Computed values

Compound & Space group & Case & Functional & Remark & Result \\
\hline
B1 HfC & - & (111) plane strained biaxially by +3% & HISS+SOC & - & volume 13.0 Å³ per atom \\
ZnTl$_{2}$SiP$_{4}$ & #121 & - & rev-vdW-DF2 & - & volume 23.2 Å³ per atom \\
MgMnCo2 & P4/mmm & -0.75% biaxial strain in the (001) plane & HSE03 & doubtful: it relaxed to a cell whose proportions differ from the given one's by over 8%; without LO-TO splitting & top optical phonon 249 cm⁻¹ \\
Heusler ZrRu$_{2}$Sn & - & - & DFT-LDA & without LO-TO splitting & top optical phonon 215 cm⁻¹ \\
Co$_{4}$As$_{2}$P$_{2}$SeS$_{3}$ & #1 & - & r²SCAN & - & mean electron mass 3.38 electron masses \\
MgYAuAg & #216 & - & GGA-PBEsol & - & elastic constant C44 22.85 GPa; Poisson's ratio (Hill average) 0.387; longitudinal speed of sound in a polycrystal 3.623 km/s; transverse speed of sound in a polycrystal 1.558 km/s; elastic Debye temperature 192.6 K \\
Pd$_{2}$Cl$_{5}$F$_{3}$ & #8 & - & MACE-MPA-0 (machine-learned potential) & - & volume 20.1 Å³ per atom \\
Ag$_{2}$O$_{3}$ & #43 & under uniaxial strain of +1.5% in the [001] direction & GGA-PBEsol & - & computed smallest direct gap 0.681 eV \\
Mg$_{2}$ZnCdTe$_{4}$ & #6 & under biaxial strain of +2.4% in the (001) plane, other dimensions fixed & r²SCAN & - & static permittivity 9.4 \\
RbBrF & #139 & - & PET-MAD-S 1.6 (machine-learned potential) & - & energy of formation -2.05 eV per atom \\
Au3Rh & Pm-3m & - & DFT-LDA & - & bulk modulus 209 GPa \\
Fe$_{3}$PbSi$_{2}$ & #187 & - & r²SCAN & - & density 7.513 g/cm³; mean distance to the nearest neighbour 2.476 Å; lattice constant a 5.025 Å; lattice constant c 4.355 Å; mean distance from the Si site to its 6 nearest neighbours 2.543 Å \\